Simulation summary

Within HSE06+D3(BJ)//r2SCAN+rVV10, Au_4/Si(100)-p(2×2), clean, asymmetric dimers (lowest form found, unreacted with the surface) (remark: the same calculation in r2SCAN+rVV10 missed its lab check; may include a change of the surface itself; rests on an intact structure that is metastable against reacting with the surface; the program warned about an electronic state) is found to have a binding energy per atom against isolated adatoms (positive if bound) of -0.01 eV.
monolayer SnSe in the SnS structure (at +2% strain along the zigzag axis with the other axis held, relaxed from a polar start) was studied in DFT (LDA) (remark: not checked against measurements; the polar form is unstable; another form is lower than the polar one), where its valence band maximum relative to the vacuum above equals -4.357 eV and its conduction band minimum relative to the vacuum above equals -3.830 eV.
BBr2 adsorbed on the Mo(321) surface was studied in RPBE//rev-vdW-DF2 (remark: the same calculation in rev-vdW-DF2 missed its lab check; some starts fell apart, so it may be short-lived), where its formation energy (against HBr(g), BH3(g) and H2(g)) equals -2.47 eV.
Within HSE06 on r2SCAN+rVV10 geometries, a freestanding (111)-oriented Hf0.5Zr0.5O2 thin film 3 cation layers thick, cut from the ferroelectric orthorhombic Pca2_1 phase (polar axis c, Hf and Zr in alternate planes, with 4 H2O taken up on each face and 1 × (H⁺ taken off on the positive face and H⁺ added on the negative face) per 45 Å² cell) (remark: not checked against measurements; some molecules are loosely bound and turn easily; sensitive to the arrangement of H; the k-mesh can miss a band edge) is found to have an electron affinity (from the bulk band edge, polarization's positive face) of 1.31 eV and an electron affinity (from the bulk band edge, polarization's negative face) of 0.40 eV.
Within DFT-HSE06, V_O + 2 H near the amorphous SiO2/amorphous InGaZnO4 interface, model 2 (5.7 Å into the amorphous SiO2 from interface 1) (remark: one site in one model; the passivant doesn't stay bonded at the defect; its depth differs with its charge) is found to have a net spin moment (charge state +4) of 0.00 μB.
the attack of NH3(aq) that breaks the Si–N bond of Si(NH2)3-N(SiH3)2 (a cluster representing silicon nitride) (3 further explicit waters, etchant at 1 mol/L, an alternative to the lowest path found, associative path) was studied in r2SCAN-D4/SMD//B3LYP-D4 (remark: this method missed its lab check; ωB97M-V's Si-N barriers are far below those from measured etch rates), where its Gibbs energy barrier at 25 °C (largest rise from the reactants or any minimum reached first) equals 121.5 kJ/mol.
Within PBE0-D3(BJ)//ωB97X-D3(BJ), the gas-phase dissociative ionization e⁻ + SiEt2 → SiEt + C2H5⁺ + 2 e⁻ (remark: not checked against measurements) is found to have a thermochemical threshold energy at 0 K of 11.02 eV.
the aqueous cleavage of the Si-H bond of SiH(SiH3)2-H (a cluster model of silicon) by two HF (3 further explicit waters, etchant at 1 mol/L, its parts already together, associative path) was studied in DLPNO-CCSD(T)/CBS//B3LYP-D4 plus ωB97M-V/SMD solvation (remark: this method missed its lab check), where its Gibbs energy of the reactant complex relative to the separated reactants (25 °C) equals 34.7 kJ/mol, its Gibbs energy of the first transition state relative to the separated reactants (Si-F forms and 4 H transfers, 25 °C) equals 108.6 kJ/mol, its Gibbs energy of the intermediate relative to the separated reactants (adduct, 25 °C) equals 106.9 kJ/mol and its Gibbs energy of the product complex relative to the separated reactants (25 °C) equals -23.6 kJ/mol.
Within r2SCAN+rVV10, wurtzite AlN doped with 33.3% Sc on the cation sites ((0001) film at -3% biaxial strain, one quasi-random Al32Sc16N48 cell) is found to have a mean Born effective charge of Al (perpendicular to c) of 2.62 e, a mean Born effective charge of Al (along c) of 2.73 e, a mean Born effective charge of Sc (perpendicular to c) of 3.04 e, a mean Born effective charge of Sc (along c) of 3.14 e, a mean Born effective charge of N (perpendicular to c) of -2.76 e and a mean Born effective charge of N (along c) of -2.87 e.
Within optB88-vdW//rev-vdW-DF2, Si-terminated Mo5Si3(110) with an adlayer of OH (1.01 nm² cell) (remark: not checked against measurements; the surface itself rearranges) is found to have a mean formation energy per adsorbate (19.9 per nm², against H2O(g) and H2(g)) of -0.55 eV.
O at an interstitial site in amorphous In-Ga-Zn oxide (In:Ga:Zn = 1:2:1 at. ratio) (at a site where it rests at charge 0 as a peroxide ion, with O bonded to Ga at 1.91 Å, Zn at 1.94 Å, and O bonded to Ga at 1.87 Å) was studied in HISS (remark: a learned potential made the glass; not checked against measurements, and a related check on crystals missed; a single hole may be bound too weakly; one site in one model), where its effective correlation energy U equals -0.59 eV.
A Cl atom (in Cl3HOW; bonded to W; one of 2 alike) of the adsorbed product of the step O-WCl4* + H2O → O-WCl3(OH)* + HCl (earlier: WCl5 binds at O-H and loses Cl as HCl) on α-cristobalite SiO2(101) with 4.9 Q³ silanols/nm² (coverage 0.61 per nm²) was studied in r2SCAN ΔSCF on r2SCAN+rVV10 geometries (remark: not checked against measurements; the product may have lower forms), where its core-level Cl 2p3/2 binding-energy shift (relative to Cl bonded to H in gaseous HCl) equals -2.57 eV, its initial-state part of the Cl 2p3/2 shift (relative to Cl bonded to H in gaseous HCl) equals -0.22 eV and its final-state (screening) part of the Cl 2p3/2 shift (relative to Cl bonded to H in gaseous HCl) equals -2.35 eV.
An O atom (bonded to 1 In and 2 Ga at 1.83 to 2.21 Å) in InGaZnO4 quenched into the amorphous state at 3 K ps⁻¹ (defect-free, quenched sample 7) was studied in r2SCAN with semicore states (remark: such values missed their lab check; a learned potential made the glass), where its quadrupole coupling C_Q of ¹⁷O equals 5.31 MHz.
Within transition-state theory on optB88-vdW//r2SCAN+rVV10, the reaction [C2H3O2]* + Ru(PhEt)(Et-chd) → [C2H3O2]Ru(PhEt)* + Et-chd (Ru(PhEt)(Et-chd) = (1-ethyl-1,4-cyclohexadiene)(ethylbenzene)ruthenium) at a full inhibitor layer of acetic acid (bound by AcOH → C2H3O2* + ½ H2; 7.6 per nm²) on clean (0001) surface of ruthenium (1.57 nm² cell, gas at 10 Pa) (remark: not checked against measurements; a higher saddle may lie on the way; from a constrained structure, not a true saddle; with estimated vibrations) is found to have a Arrhenius activation energy of the reaction from the adsorbed state (250 °C) of 3.16 eV, a log10 of the rate constant of the reaction from the adsorbed state in s⁻¹ (250 °C) of -15.4 and a log10 of the reaction probability per collision (250 °C) of -29.1.
Within transition-state theory on r2SCAN+rVV10, the reaction La-O + H2O → La-OH + H-O of one molecule with one La-O bond in La2Si2O7 glass (at one 2.43 Å bond picked as typical, with the attacked La bonded to 8 O, and the leaving O to 1 Si and 2 La at angles of 108° and 157° to the bond) (remark: not checked against measurements; a learned potential made the glass; other bonds change too; the search is unsure in glasses with a metal; rough, as the saddle's unstable mode wasn't resolved; no tunnelling or back reaction) is found to have a log10 of the rate constant in s⁻¹ (once the molecule is beside the bond, 400 °C) of 11.7, a log10 of the rate per bond in s⁻¹ (in equilibrium with the gas at 1 bar, 400 °C) of 2.9, a log10 of the rate constant in s⁻¹ (once the molecule is beside the bond, 900 °C) of 12.2 and a log10 of the rate per bond in s⁻¹ (in equilibrium with the gas at 1 bar, 900 °C) of 3.6.
Within LAK on r2SCAN geometries, an In atom (bonded to 6 O; 3.54 Å from the defect) at interstitial H (charge +1; as a hydroxyl; nearest metals Zn at 2.4 Å, In at 2.5 Å, In at 2.6 Å, In at 2.7 Å and In at 2.7 Å) in amorphous In-Ga-Zn oxide (In:Ga:Zn = 4:1:1) (remark: such values missed their lab check, which had only other elements; a learned potential made the glass; the sign means little, as η is near 1) is found to have a quadrupole coupling C_Q of ¹¹⁵In of 77 MHz.
Within r2SCAN+rVV10, a free-standing (111) film of 5 cation layers cut from rhombohedral (R3) HfO2 (indexed on a 5.1 × 5.1 × 5.1 Å cell, at +1.5% biaxial strain, bare, faces named by its polarization as cut) (remark: not checked against measurements; the film left that phase as it relaxed, and what it became depends on the search) is found to have a mean bond length in cation layer 1 (counted from the polarization's positive face) of 2.111 Å, a mean bond length in cation layer 2 (counted from the polarization's positive face) of 2.125 Å, a mean bond length in cation layer 3 (counted from the polarization's positive face) of 2.127 Å, a mean bond length in cation layer 4 (counted from the polarization's positive face) of 2.128 Å and a mean bond length in cation layer 5 (counted from the polarization's positive face) of 2.112 Å.
An S atom (bonded to H and C, and to Ti of the surface) of intact adsorbed BuSH on pristine TiN(100) (coverage 0.86 per nm²) was studied in r2SCAN ΔSCF on r2SCAN+rVV10 geometries (remark: not checked against measurements), where its core-level S 2p3/2 binding-energy shift (relative to S bonded to H and C in gaseous BuSH, after adding the adsorbate-free surface's work function) equals -1.94 eV, its initial-state part of the S 2p3/2 shift (relative to S bonded to H and C in gaseous BuSH, after adding the adsorbate-free surface's work function) equals 1.00 eV and its final-state (screening) part of the S 2p3/2 shift (relative to S bonded to H and C in gaseous BuSH, after adding the adsorbate-free surface's work function) equals -2.94 eV.
Within transition-state theory on rev-vdW-DF2//r2SCAN+rVV10, H2 adsorbed on a full inhibitor layer of methanesulfonic acid (bound by MeSO3H → CH3SO3* + ½ H2; 6.1 per nm²) on clean (110) surface of tungsten (1.48 nm² cell) (remark: r2SCAN+rVV10 missed its lab check on layers' densities and losses) is found to have a log10 of the rate constant of molecular desorption in s⁻¹ (150 °C) of 12.9, a log10 of the rate constant of molecular desorption in s⁻¹ (250 °C) of 12.9, a log10 of the rate constant of molecular desorption in s⁻¹ (350 °C) of 12.8 and a log10 of the rate constant of molecular desorption in s⁻¹ (450 °C) of 12.8.
the H + S system (two neutral atoms in free space) (lowest electronic state found, head-on collision, by centre-of-mass energy) was studied in scalar-relativistic LDA (remark: not checked against measurements), where its distance of closest approach (at 1000 eV) equals 0.1177 Å and its distance of closest approach (at 3000 eV) equals 0.0543 Å.
the gas-phase reaction InMe2(dmp) + H2O → InMe2(OH) + NMe2Pr (dmp: 3-dimethylaminopropyl) was studied in r2SCAN-D4//PBE0-D3(BJ) (remark: not checked against measurements), where its reaction enthalpy at 298 K equals -10.1 kJ/mol.
Hi⁺ bonded to O at the 180° domain boundary on the (100) plane in polar Pca2₁ HfO2 (with the tetragonal pattern kept and the polar layers in register, charge +1, defect at (0.25, 0.75, 0.25) of the non-polar parent's cell, 3-fold O site, one defect per 51 Å² of wall) was studied in PBEsol on r2SCAN+rVV10 geometries (remark: not checked against measurements; the fixed cell favours places midway through a step; uncorrected for its images' field, which can attract the wall), where its binding energy to the wall (positive if they attract) equals 0.010 eV.
anatase TiO2 with 2 Bi for Ti and 1 O vacancy in 12 formula units (lowest arrangement found, stress-free, space group P1, the ideal anatase cell's axes a ≤ b) was studied in PBEsol on r2SCAN+rVV10 geometries (remark: not checked against measurements; the anatase cell is partly reconstructed), where its mean Born effective charge of O along a equals -2.84 e, its mean Born effective charge of O along b equals -2.94 e and its mean Born effective charge of O along c equals -2.68 e.
Within DFT-r2SCAN, interstitially incorporated Na in amorphous Ta2O5 (charge +1, mean over cells) (remark: a learned potential made the glass) is found to have a Bader charge of Na (at the start of migration) of 0.90 e, a net spin moment (at the start of migration) of 0 μB, a distance from Na to its nearest atom (at the start of migration) of 2.34 Å and a strain energy of the glass (at the start of migration) of 0.37 eV.
Within harmonic transition-state theory on RPBE//rev-vdW-DF2, the reaction AlH(Cp)* → Al(Cp)* + H* on Al-terminated Al3Ta(110) (remark: the saddle is mainly another motion than the bond's breaking) is found to have a log10 of the forward rate constant in s⁻¹ (200 °C) of 6.8, a log10 of the forward rate constant in s⁻¹ (300 °C) of 8.0 and a log10 of the forward rate constant in s⁻¹ (400 °C) of 8.8.
A Si atom (bonded to 4 O at 1.60 to 1.62 Å; 3.9 Å into the amorphous SiO2 from the interface) in a stack of SiO2 on the (110) surface of Si0.75Ge0.25 constrained in plane to the silicon lattice was studied in HSE06 ΔSCF (remark: atoms' shifts narrowly missed their lab check; one small model of the interface; the frozen core made Si's shifts 12% too large in test molecules; includes this model's interface dipole), where its core-level Si 2p binding-energy shift (relative to the mean line inside the Si0.75Ge0.25) equals 3.73 eV.
the gas-phase reaction Hf(CH3O)3Cp + SiH3OH → Hf(OSiH3)(CH3O)3 + CpH (second reactant: a molecular model of a lone silanol, in its smallest model; surface modeled: silica) was studied in ωB97X-D3(BJ), where its H-C distance (new bond in the second product) equals 1.11 Å and its H-C Mayer bond order (new bond in the second product) equals 0.92.
Within BEEF-vdW on rev-vdW-DF2 geometries, an ordered monolayer of the thiol C8H18S (R-SH → RS* + H*, R = octyl, H* on a surface anion) on adsorbate-free anatase TiO2(101) (2.58 molecules per nm², 1 per cell) (remark: not checked against measurements; protons moved, so the layer isn't quite the equation's product) is found to have a reaction energy per molecule (from the uncoated surface and the gas, negative if favourable) of -1.08 eV.
Within r2SCAN-D4//ωB97X-D3(BJ), dissociative electron attachment to gas-phase MnBr(CO) producing MnBr⁻ and CO (remark: not checked against measurements) is found to have a thermochemical threshold energy at 0 K of -0.21 eV.
Within HSE06-D3(BJ)//r2SCAN+rVV10, the etch step (*N)2SiF2 + HCOOH(g) → (*N)SiF2(OCHO) + *NH (HCOOH breaking the Si-N back bond; once the site has reacted with 1 HF; the site also has a dative bond to *NH2) on (0001)-oriented β-Si3N4 covered by NH2 and NH species at respective areal densities of 6.0 and 6.0 per nm² (1.50 nm² cell) (remark: r2SCAN+rVV10 missed its lab check on barriers) is found to have an activation barrier (from the adsorbed state) of 3.33 eV and a transition-state energy (relative to the separated reactants) of 2.53 eV.
Within DFT-r2SCAN, chlorine at an interstitial site in cubic AlMo3 (Pm-3n) (under 1 bar of Cl2, if no compound forms) (remark: not checked against measurements) is found to have a log10 of the solubility in Cl atoms per host atom (100 °C) of -92.0, a log10 of the solubility in Cl atoms per host atom (400 °C) of -53.2 and a log10 of the solubility in Cl atoms per host atom (800 °C) of -35.1.
Within ωB97M-V//ωB97X-D3(BJ), the gas-phase dissociation Mo(O)Me → MoMe + O (remark: not checked against measurements) is found to have a bond dissociation energy at 0 K of 5.98 eV.